First-principles data

carbon at a Σ7 (321)[-111] symmetrical tilt grain boundary in face-centered cubic rhodium (1.23 solutes per nm² of boundary) was studied in PBEsol (remark: the same calculation in r2SCAN missed its lab check), where its E_seg at the most stable site (reference: most stable site in bulk Rh, negative = bound) equals -0.41 eV.